| crystal | space group | case | method | remark | ω_max(Γ) [cm⁻¹] |
|---|---|---|---|---|---|
| Hf2CSb | #194 | - | PBEsol | without LO-TO splitting | 582 |
| RbKH2 | #160 | - | PBEsol | without LO-TO splitting | 761 |
| Hf2TiS6 | #164 | - | MACE-MPA-0+D3(BJ) (machine-learned potential) | without LO-TO splitting | 343 |
| Ti3TaN | #221 | - | PBEsol | without LO-TO splitting | 603 |
| RbMgBi | #129 | - | PBEsol | without LO-TO splitting | 242 |
| MgB2GeN4 | #121 | +2.4% uniaxial strain along [100], other dimensions held | r2SCAN | without LO-TO splitting | 918 |
| BeZn3S2Se2 | #35 | - | PET-OMat-S (machine-learned potential) | without LO-TO splitting | 460 |
| Sr4CdHgAs4 | #8 | -0.5% biaxial strain in the (001) plane | PET-OMat-S (machine-learned potential) | without LO-TO splitting | 169 |
| Al7P5Sb2 | R3m | - | PET-MAD-S 1.6 (machine-learned potential) | without LO-TO splitting | 454 |
| Na2AcYS4 | P2/m | at 4.5 GPa | PBEsol | without LO-TO splitting | 290 |
| YTi2Rh3 | #123 | on the lattice of YHf2Rh3 | HSE06 | without LO-TO splitting | 261 |
| YNbN2 | #194 | +1.5% biaxial strain in the (0001) plane | HISS | without LO-TO splitting | 709 |